Calculated properties

Formula & Symmetry & System & Theory & Heat of formation [eV per atom] \\
\hline
Cu7Zn16Zr6 & Fm-3m, No. 225 & - & r2SCAN meta-GGA & -0.28 \\
double perovskite Ca2MgO6W & - & - & HSE06 hybrid DFT & -2.80 \\
MoW & Fd-3m, No. 227 & - & r2SCAN meta-GGA & 0.00 \\
CuInMg2Se4 & Pmn21, No. 31 & no spin & r2SCAN+rVV10 & -0.97 \\
Sc2Si & Pnma, No. 62 & - & DFT (PBEsol) & -0.67 \\
SSiZr & P4/nmm, No. 129 & no spin & r2SCAN meta-GGA & -1.36 \\
AlCuHg2S4 & I-4, No. 82 & - & B3LYP & -0.60 \\
AsNiSc2 & P21/m, No. 11 & - & DFT (PBEsol) & -0.93 \\
GeO5Sr3 & P4/ncc, No. 130 & - & r2SCAN0 & -2.80 \\
Ca2InN & Cmcm, No. 63 & - & DFT (PBEsol) & -0.76 \\
Fe3MnTi2 & P63/mmc, No. 194 & - & r2SCAN meta-GGA & -0.18 \\
Sc4Ag3Ga & P4/mmm & - & r2SCAN meta-GGA & -0.37 \\
InGeTe3 & P-31m & - & rev-vdW-DF2 & -0.16 \\
Ga4O8Ti & C2/m, No. 12 & - & r2SCANh & -2.40 \\
Ca2FP & Pnma, No. 62 & - & r2SCAN meta-GGA & -2.43 \\
monazite-type O4PY & - & - & r2SCAN meta-GGA & -3.27 \\
Al2GaN3 & Cm, No. 8 & - & HSE06 hybrid DFT & -1.19 \\
CuF6In & R-3, No. 148 & - & r2SCAN+U & -2.19 \\
Li2Se3Sn2 & C2/m, No. 12 & - & r2SCAN+rVV10 & -0.83 \\
Mg3Os2P2 & C2/m, No. 12 & - & r2SCAN meta-GGA & -0.26 \\
Ni2Pd3 & C2/c & - & r2SCAN meta-GGA & 0.03 \\
Cl9K2Ta3 & C2/m, No. 12 & - & r2SCAN meta-GGA & -1.75 \\
Ba2HfTiO6 & Fm-3m & - & r2SCAN meta-GGA & -3.53 \\
O5Ti4 & I4/m, No. 87 & - & r2SCAN+U & -2.90 \\
wolframite InO4Ta & P2/c, No. 13 & - & r2SCAN+rVV10 & -2.68 \\
CaTe4Y2 & P2/m, No. 10 & - & HSE06 hybrid DFT & -1.72 \\
AgAl3As2Te2 & P-4m2, No. 115 & - & HSE06 hybrid DFT & -0.53 \\
Be4Ru & I4/m, No. 87 & - & r2SCAN meta-GGA & -0.21 \\
aluminate sodalite Al6Ca4O12Te & - & - & r2SCAN meta-GGA & -3.22 \\
Ruddlesden–Popper Nd2O5S2Ti2 & - & - & r2SCAN+rVV10 & -3.21 \\
Ge3Ir2Te3 & R-3, No. 148 & - & r2SCAN meta-GGA & -0.40 \\
AuInY2 & Fm-3m, No. 225 & - & r2SCAN+rVV10 & -0.72 \\